α-Al2O3 [R-3c], V_Al center, charge -1, spin 1, about C1 symmetry, nucleus: Al with 6 O at 1.76 to 2.08 Å, 1.94 Å from the atom with the most spin, mean of 2 alike
functional: PBEsol on HSE06 geometries
²⁷Al quadrupolar coupling constant: -4.84 MHz
Voronoi spin population of the atom: -0.004 electrons

AlN, C_Al center, charge +2, spin 1/2, about Cs symmetry, nucleus: Al with 4 N at 1.88 to 1.90 Å, 3.37 Å from the atom with the most spin
functional: DD-PBE0 on HSE06 geometries
²⁷Al quadrupolar coupling constant: 1.81 MHz
Voronoi spin population of the atom: -0.001 electrons